- Rb2TlAuS2 in C2/c, #15: r2SCAN+rVV10 heat of formation -0.82 eV per atom